DFT results

platinum palladium fluoride PtPdF<sub>5</sub> (C2/c), neutral antisite Pt on the Pd sublattice, 28-atom cell / HSE06 / mean density of states in a window of roughly ±0.4 eV centred on E<sub>F</sub>: 0.032 states/eV per atom
Nb4InGaC2 (P-6m2), neutral C vacancy, 32-atom cell / r2SCAN / mean density of states in a window of roughly ±0.4 eV centred on E<sub>F</sub>: 0.465 states/eV per atom